{"compound": "Ga on As's site near the interface of pseudomorphic In0.5Ga0.5As on InP(001)", "system": "9.6 Å into the In0.5Ga0.5As from interface 2, at a site bonded to 2 Ga + 2 In", "method": "HISS", "remark": "one site in one model; shallow levels aren't counted", "thermodynamically stable charge state for EF at the In0.5Ga0.5As valence band maximum [e]": 0.00, "charge state with the lowest formation energy for EF at the CBM of In0.5Ga0.5As [e]": -1}
{"compound": "V_O + 2H defect close to the interface of Al2O3 on In0.5Ga0.5As(001) with cation termination", "system": "0.1 Å deep in In0.5Ga0.5As, from interface 1 at its cation-terminated top (001) face bordering Al2O3", "method": "TASK", "remark": "one site in one model; shallow levels aren't counted", "thermodynamically stable charge state for EF at the In0.5Ga0.5As valence band maximum [e]": 2, "charge state with the lowest formation energy for EF at the CBM of In0.5Ga0.5As [e]": 0.00}